DFT results

Within CCSD(T)//ωB97X-D3(BJ), the gas-phase ion-pair formation e⁻ + AsHMe → AsMe⁺ + H⁻ + e⁻ (remark: not checked against measurements) is found to have a thermodynamic threshold (T = 0 K) of 10.76 eV.
A C atom (bonded to 2 H and C, and to Ru of the surface) of intact adsorbed GaEt3 on pristine RuAl (110) facet (1.00 nm⁻² coverage) was studied in PBEsol ΔSCF on r²SCAN+rVV10 geometries (remark: not checked against measurements; partly dissociated, with a bond stretched by over 18%; at best metastable, as a reacted form is lower), where its core-level C 1s binding-energy shift (relative to C bonded to 2 H, C and Ga in gaseous GaEt3, after adding the adsorbate-free surface's work function) equals -0.85 eV.
A Na_Hf center in monoclinic hafnium(IV) oxide (charge -2, spin 1/2, about C1 symmetry, nucleus: Hf with 7 O at 2.03 to 2.31 Å, 2.04 Å from the atom with the most spin) was studied in PBEsol on HSE06 geometries (remark: this charge is never the stable one; the isotropic part lacks core polarization), where its ¹⁷⁷Hf isotropic hyperfine parameter a_iso equals -17.3 MHz and its axial part (A∥ − A_iso)/2 of the ¹⁷⁷Hf hyperfine tensor equals 1.39 MHz.
Within HSE06 on r²SCAN geometries, an O atom (neighbours Ga at 1.93 Å (which has 4 O), Ga at 1.97 Å (4 O), Zn at 2.05 Å (4 O), Ga at 2.08 Å (4 O); 2.69 Å from the defect) at an O vacancy (charge +2; the missing O was bonded to 2 Ga and 2 Zn; nearest metals Ga at 2.1 Å, Zn at 2.4 Å, Zn at 2.8 Å, Ga at 3.0 Å and Zn at 3.4 Å) in Ga-Zn-O in the amorphous phase (Ga:Zn at. ratio 1:2) (remark: such values missed their lab check; a learned potential made the glass; includes a lasting rearrangement of the glass) is found to have an electric quadrupole coupling constant C_Q of the O-17 nucleus of -2.53 MHz and an asymmetry parameter η of the electric field gradient tensor of 0.59.
Within r²SCAN+rVV10, freestanding 1T-SnS2 monolayer with one H adatom (remark: not checked against measurements) is found to have a formation energy of the neutral defect relative to gas-phase H2 of 0.88 eV.
Within HSE06 hybrid DFT, an O atom (bonded to 2 Si at 1.62 Å with an angle of 158°; 5.6 Å into the amorphous SiO2 from the interface) in a stack of compressively strained SiO2/Si(001) (1.5% biaxial) (remark: one small model of the interface) is found to have a ground-state IAO charge of O of -0.92 e.
Within r2SCAN meta-GGA, an In atom (bonded to 5 O; 3.39 Å from the defect) at interstitial H (charge -1; as H on metal; nearest metals Zn at 1.7 Å, In at 1.9 Å, Zn at 2.9 Å, In at 2.9 Å and In at 3.4 Å) in amorphous InGaZnO4 of low density (5.53 g/cm³) (remark: not checked against measurements; a learned potential made the glass; usually not the lowest form at this charge; without the cell's charged background, about 0.2 eV higher per unit of positive charge; with the core hole its sign may differ) is found to have an initial-state ΔBE(In 1s) vs. the In mean in the defect-free film of 0.09 eV and an initial-state chemical shift of the In 1s XPS binding energy from the same atom's defect-free value of -0.04 eV.
The ligand transfer O* + SiF4 → O-SiF3* + F*, which hands F to a top Al atom (originally bonded to 3 O) on clean (0001) facet of α-Al2O3 (1.37 nm^2 surface supercell) was studied in transition-state theory on HSE06-D3(BJ)//r²SCAN+rVV10 (remark: not checked against measurements; the saddle may be that of another motion), where its log10 of the unimolecular rate constant in s⁻¹ at 150 °C, adsorbed state to transition state equals 7.8, its log10 of the unimolecular rate constant in s⁻¹ at 250 °C, adsorbed state to transition state equals 8.8 and its log10 of the unimolecular rate constant in s⁻¹ at 350 °C, adsorbed state to transition state equals 9.4.